Calculated properties

[r2SCAN meta-GGA] ordered PbS₀.₅Se₀.₅ [R3̄m, rhombohedral]: bulk modulus B_0 = 57 GPa
[PET-OMAD-S (machine-learned potential)] ordered Hf₀.₅Ti₀.₅C [Cm, monoclinic]: bulk modulus B_0 = 246 GPa
[PET-OMat-S (machine-learned potential)] Ta₂MoN₃ [P6̄, hexagonal]: bulk modulus B_0 = 306 GPa
[DFT (PBEsol)] InN (indium mononitride): bulk modulus B_0 = 135 GPa; vs expt.: bulk modulus = 125 GPa (wurtzite, X-ray diffraction)
[CHGNet 0.3.0 (machine-learned potential)] fcc elemental ruthenium: bulk modulus B_0 = 284 GPa; vs expt.: Ru (hcp, P63/mmc): bulk modulus = 320.8 GPa
[MACE-MPA-0 (machine-learned potential)] KBiNb₂O₆ [Pmm2, orthorhombic]: bulk modulus B_0 = 114 GPa
[DFT (PBE)] ordered CsCd₀.₅Hg₀.₅F₃ [Fm3̄m, cubic]: bulk modulus B_0 = 51 GPa
[SevenNet-0+D3(BJ) (machine-learned potential)] Li₃SrGaTe₄ [P4̄3m, cubic]: bulk modulus B_0 = 25 GPa